{"formula": "gaseous CoI(CO)3⁻", "case": "doublet, anion of: tricarbonyliodocobalt", "xc": "ωB97X-D3(BJ)", "lowest Hirshfeld spin population on one carbonyl ligand": -0.04, "highest Hirshfeld spin population on one carbonyl ligand": -0.01}
{"formula": "C_O+F near the a-SiO₂/a-InGaZnO₄ interface (model 2)", "case": "2.0 Å into the amorphous InGaZnO4 from interface 1", "xc": "DFT-r2SCAN", "remark": "one site in one model; includes a wider rearrangement of the stack; not checked against measurements", "binding energy (positive if bound) relative to a free F atom (charge +1 before and after) [eV]": 4.12}
{"formula": "B3 AlSb", "case": "Ti_Al center", "xc": "DFT-HSE06", "remark": "spin-orbit coupling matters here, and is left out; less sure for a partly filled d or f shell; a charge may not be stable; this method missed its lab check", "transition level above valence band (+1/0) [eV]": 0.07, "transition level below conduction band (+1/0) [eV]": 1.68}
{"formula": "clean silicon (111) surface with a 2×2 array of adatoms", "case": "reaction SiH4(g) → SiH3* + H* (dissociative adsorption; SiH3 goes to the Si rest atom and H to the Si adatom) at an adatom and the nearest rest atom (bare Si and bare Si), 1.54 nm² cell", "xc": "HSE06-D3(BJ)//r2SCAN+rVV10", "remark": "r2SCAN+rVV10 missed its lab check on barriers", "activation barrier (from the adsorbed state) [eV]": 0.73, "transition-state energy (relative to the separated reactants) [eV]": 0.37, "reverse barrier [eV]": 2.50, "overall barrier (largest rise from any state to a later one) [eV]": 0.73}
{"formula": "wurtzite GaN", "sg": "P63mc", "case": "vacancy of N, charge +3, atom: N with 4 Ga at 1.87 to 1.99 Å, 3.2 Å from the defect", "xc": "HSE06 ΔSCF on r2SCAN geometries", "remark": "such values missed their lab check", "core-level N 1s binding-energy shift (relative to the perfect crystal) [eV]": 1.40}
{"formula": "calcium–tin neutral-atom pair in isolation", "case": "lowest electronic state found, spin-unrestricted", "xc": "scalar-relativistic CCSD(T)", "remark": "unlike r2SCAN's", "net number of unpaired spins (0.9 Å apart)": 2, "net number of unpaired spins (1.1 Å apart)": 0.00, "net number of unpaired spins (2 Å apart)": 0.00}
{"formula": "amorphous SiO₂ with a surface F density of 4.1 nm⁻²", "case": "reaction F* + MoCl5 → Cl* + MoFCl4, 1.45 nm² cell", "xc": "HSE06-D3(BJ)//r2SCAN+rVV10", "remark": "not checked against measurements; one patch of a glass that a learned potential made; the slab has a lower form", "reaction energy (from the separated reactants to the adsorbed products) [eV]": 0.06, "reaction energy (from the separated reactants to the separated products) [eV]": 0.43, "desorption energy of the gaseous product [eV]": 0.37}
{"formula": "manganese–cadmium neutral-atom pair in isolation", "case": "lowest electronic state found, head-on collision, by centre-of-mass energy", "xc": "scalar-relativistic CCSD(T)", "remark": "not checked against measurements", "distance of closest approach (at 1 eV) [Å]": 2.377, "distance of closest approach (at 3 eV) [Å]": 2.062, "distance of closest approach (at 10 eV) [Å]": 1.713, "distance of closest approach (at 30 eV) [Å]": 1.408, "distance of closest approach (at 100 eV) [Å]": 1.090, "distance of closest approach (at 300 eV) [Å]": 0.831}
{"formula": "TiN (100), bare", "case": "inhibitor layer of benzotriazole (bound by benzotriazole → C6H4N3* + ½ H2), 1.78 nm² cell", "xc": "optB88-vdW//r2SCAN+rVV10", "remark": "r2SCAN+rVV10 missed its lab check on layers' densities and losses; its electronic state is in doubt", "reaction energy per added molecule (from 3.4 to 3.9 per nm²) [eV]": -2.35, "reaction energy per added molecule (from 3.9 to 4.5 per nm²) [eV]": -1.87, "reaction energy per added molecule (from 4.5 to 5 per nm²) [eV]": -0.87, "reaction energy per added molecule (from 5 to 5.6 per nm²) [eV]": 1.26}
{"formula": "gaseous VI2", "case": "name: vanadium diiodide", "xc": "ωB97M-V//ωB97X-D3(BJ)", "ground-state spin multiplicity": 4}
{"formula": "amorphous In-Ga-Zn oxide (In:Ga:Zn = 3:1:2)", "case": "O atom (bonded to 1 In, 1 Ga and 1 Zn; 3.70 Å from the defect) at an O vacancy holding one H (charge +1; as H on metal; the missing O was bonded to 3 In; nearest metals In at 2.1 Å, In at 2.2 Å, In at 2.6 Å, Zn at 3.3 Å and Zn at 3.5 Å)", "xc": "LAK on r2SCAN geometries", "remark": "such values missed their lab check; a learned potential made the glass", "quadrupole coupling C_Q of ¹⁷O [MHz]": 3.41}
{"formula": "clean Ru(0001) surface after uptake of 7.9 N atoms/nm²", "case": "0.76 nm² cell", "xc": "r2SCAN+rVV10", "mean Bader charge (added N bonded to 3 Ru, in an hcp hollow) [e]": -0.82, "mean N-Ru bond length (added N bonded to 3 Ru, in an hcp hollow) [Å]": 1.919}
{"formula": "clean Cu₂O(111) slab", "case": "surface Cu atom (bonded to O, and to Cl of the adsorbate; 0.7 Å below the adsorbate-free surface's top heavy atom; one of 3 alike) beside the adsorbed product of the step HfCl4 → HfCl3* + Cl*, coverage 0.81 per nm²", "xc": "r2SCAN on r2SCAN+rVV10 geometries", "remark": "another termination may be more stable; the surface is metastable, as it has a lower form; the product may have lower forms; less sure, as electrons probably drifted into a level that the hole pulls down", "Bader charge of Cu (with the core hole, counting its charge) [e]": 1.06}
{"formula": "monoclinic InGaZnO₄", "sg": "P2/m", "case": "(Fᵢ + W_In) complex, Ga and Zn ordered in rows, charge +2, on the In site with 6 O at 2.17 to 2.23 Å, atom: W with 6 O at 1.75 to 2.09 Å, part of the defect", "xc": "PBEsol ΔSCF on r2SCAN geometries", "remark": "such values missed their lab check, which had only other elements; less sure, as charge may have moved towards the hole", "core-level W 4f binding-energy shift (relative to W on Ga's site at charge +3) [eV]": -0.74}
{"formula": "La₂Si₂O₇ with an amorphous structure", "case": "reaction La-O + H2O → La-OH + H-O of one molecule with one La-O bond, at one 2.16 Å bond picked for a low transition state, with the attacked La bonded to 6 O, and the leaving O to 3 La at angles of 127° and 138° to the bond", "xc": "r2SCAN on r2SCAN+rVV10 geometries", "remark": "not checked against measurements; a learned potential made the glass; other bonds change too; the search is unsure in glasses with a metal", "energy of the molecule beside the bond before it reacts (relative to the free gas and the empty glass) [eV]": -1.12}
{"formula": "Hf_W–H_ad defect pair in a free-standing trigonal-prismatic (2H) WS₂ monolayer", "xc": "DFT-HSE06", "remark": "the same atoms are lower as another defect; a lower bound, as the guest's own compounds aren't counted; not checked against measurements", "formation energy when neutral (W-rich, with Hf from hcp Hf and H from H2 gas) [eV]": -0.03, "formation energy when neutral (S-rich, with Hf from hcp Hf and H from H2 gas) [eV]": -2.78}
{"formula": "interstitial O in amorphous In-Ga-Zn oxide (In:Ga:Zn = 3:2:1)", "case": "at a site where it rests at charge 0 as a peroxide ion, with O bonded to In at 2.14 Å, In at 2.14 Å, and O bonded to Zn at 1.96 Å, In at 2.24 Å, Zn at 2.30 Å", "xc": "DFT-r2SCAN", "remark": "a learned potential made the glass; not checked against measurements, and a related check on crystals missed; a single hole may be bound too weakly; one site in one model", "transition level below conduction band (0/-1) [eV]": 0.96, "transition level below conduction band (-1/-2) [eV]": 0.90, "transition level above valence band (0/-1) [eV]": 0.37, "transition level above valence band (-1/-2) [eV]": 0.43}
{"formula": "4L WSe₂ in the AbA/CaC/AcA/CbC configuration", "case": "sites lettered from the bottom, anions in capitals", "xc": "optB86b-vdW", "remark": "not checked against measurements", "valence band maximum relative to the vacuum above [eV]": -5.110, "conduction band minimum relative to the vacuum above [eV]": -4.000}
{"formula": "one Zr atom on suspended single-layer 1H-NbS₂ with two vertically aligned S vacancies, one per face", "xc": "RPBE on rev-vdW-DF2 geometries", "remark": "the same calculation in r2SCAN+rVV10 missed its lab check; a lower state that displaces an atom of the sheet isn't counted", "binding energy (at its deepest site, against the free atom, positive if bound) [eV]": 6.62, "energy relative to an adatom on the pristine sheet (at its deepest site) [eV]": 0.49}
{"formula": "Al₃Li as a non-crystalline solid", "case": "melt-quenched, atoms at rest", "xc": "LDA + Kubo-Greenwood on PBEsol geometries", "remark": "the same calculation in r2SCAN missed its lab check on glasses; a learned potential made the glass", "residual resistivity [μΩ cm]": 45.5}
{"formula": "bulk MgF₂ crystal", "sg": "P42/mnm", "case": "etch reaction MgF2(s) + HCl(g) → MgFCl(g) + HF(g)", "xc": "RPBE//r2SCAN+rVV10", "remark": "only r2SCAN+rVV10 has a lab check's verdict", "overall reaction energy per atom removed [eV]": 2.86}
{"formula": "4H-SiC", "sg": "P63mc", "case": "Sn on Si's site, 4H polytype, hexagonal (h) Si site, neutral, 1e20 defects/cm³, averaged over directions", "xc": "HSE06 (partly with r2SCAN force constants) + T-matrix and Boltzmann transport", "remark": "the same calculation in r2SCAN missed its lab check; from a small supercell, whose images affect the defect strongly", "lattice thermal conductivity at 200 K [W/(m K)]": 262, "lattice thermal conductivity at 400 K [W/(m K)]": 134, "lattice thermal conductivity at 600 K [W/(m K)]": 93.4}
{"formula": "the reaction NH3* → NH2* + H* on Mo(321) precovered with 9.0 C per nm²", "case": "1.11 nm² cell", "xc": "harmonic transition-state theory on RPBE//rev-vdW-DF2", "remark": "the surface itself rearranges; the layer rearranges into a higher form than its reference, and a lower one may exist; the search may have missed a lower arrangement of the layer; may include a further rebuilding of the surface", "log10 of the backward rate constant in s⁻¹ (300 °C, per site at unit coverages)": 0.0}
{"formula": "amorphous Si₃N₄ surface with 4.3 NH₂ nm⁻² and 4.3 NH nm⁻²", "case": "MoO2Cl2 adsorbed on a full inhibitor layer of HCOOH (bound by HCOOH + NH2* → CHO2* + NH3; 4.3 per nm²), 1.16 nm² cell", "xc": "r2SCAN+rVV10", "remark": "one patch of a glass that a learned potential made; the slab has a lower form", "shortest distance from the molecule's O to the surface's H [Å]": 1.99, "shortest distance from the molecule's Mo to an inhibitor's O [Å]": 2.49, "shortest distance from the molecule's Mo to the surface's N [Å]": 2.27, "height of the precursor's Mo above the undisturbed layer's top heavy atom [Å]": -0.1, "net Bader charge of the adsorbed molecule [e]": -0.19}
{"formula": "CNH₂(ads) → CNH(ads) + H(ads) on hexagonal MoSi₂(10-11) (Si termination)", "xc": "rev-vdW-DF2", "remark": "the barrier may be too low, as DFT didn't follow the whole path", "N-H distance in the transition state (breaking bond) [Å]": 1.49, "magnitude of the transition state's imaginary frequency (rigid slab) [cm-1]": 927, "net Bader charge on the adsorbate in the transition state [e]": -1.64, "zero-point correction to the forward barrier [eV]": -0.20}
{"formula": "(B, Ta) co-doped anatase TiO₂ (1 B_Ti + 1 Ta_Ti in 8 f.u.)", "case": "lowest arrangement found, stress-free, space group P1", "xc": "r2SCAN+rVV10", "remark": "not checked against measurements", "mean bond length of Ti [Å]": 1.940, "shortest bond of Ti [Å]": 1.804, "effective coordination number of Ti": 5.7, "largest displacement of Ti from its ideal site [Å]": 0.15, "mean bond length of B [Å]": 1.380, "shortest bond of B [Å]": 1.362}
{"formula": "the reaction Ru(Cp)* → Ru* + (Cp)* on Ru/Si-terminated CsCl-type RuSi(110)", "xc": "harmonic transition-state theory on RPBE//rev-vdW-DF2", "log10 of the forward rate constant in s⁻¹ (200 °C)": -10.4, "log10 of the forward rate constant in s⁻¹ (300 °C)": -6.4, "log10 of the forward rate constant in s⁻¹ (400 °C)": -3.6, "log10 of the backward rate constant in s⁻¹ (300 °C, per site at unit coverages)": 12.1}
{"formula": "gaseous WCl5(OH)", "case": "name: pentachloro(hydroxo)tungsten", "xc": "ωB97M-V without VV10//ωB97X-D3(BJ)", "dipole moment [D]": 2.04}
{"formula": "H_i in a-Ga-Zn-O (Ga:Zn = 1:5)", "case": "150-atom sample no. 4, Fermi level at the conduction band minimum, against ½H2", "xc": "DD-PBE0", "remark": "a learned potential made the glass; the activation energy is too high, to judge by measurements; the highest saddle's energy is only estimated", "lowest formation energy plus long-range migration barrier (charge +1) [eV]": 0.75}
{"formula": "gaseous AuMe(CNMe)", "case": "name: methyl(methyl isocyanide)gold", "xc": "B2GP-PLYP-D3(BJ)//ωB97X-D3(BJ)", "remark": "not checked against measurements", "vertical ionization energy [eV]": 8.57, "adiabatic ionization energy [eV]": 8.35, "adiabatic electron affinity [eV]": -0.01, "anion vertical detachment energy [eV]": 0.99}
{"formula": "bare W(110) slab", "case": "reaction [S]* + Ru(tmm)(CO)3 → [S]Ru(tmm)(CO)2* + CO (Ru(tmm)(CO)3 = tricarbonyl(trimethylenemethane)ruthenium) at a full inhibitor layer of butanethiol (bound by BuSH → C4H9* + S* + ½ H2; 2.7 per nm²), less one molecule per cell,, 1.48 nm² cell", "xc": "optB88-vdW//r2SCAN+rVV10", "remark": "not checked against measurements; other bonds change too", "reaction energy (from the separated reactants to the adsorbed products) [eV]": -2.22}
{"formula": "model Ru native oxide: disordered RuO₂ overlayer on Ru(0001), 3.8 OH per nm²", "case": "reaction SiMe3(NMe2) → SiC5H15N(H)* (in which the surface's O-H bond parts, with what it took from the surface in brackets; SiMe3(NMe2) = (dimethylamino)trimethylsilane), 1.57 nm² cell", "xc": "r2SCAN+rVV10", "remark": "not checked against measurements; one patch of a glass that a learned potential made", "reaction energy (from the separated reactants to the adsorbed products) [eV]": -1.49}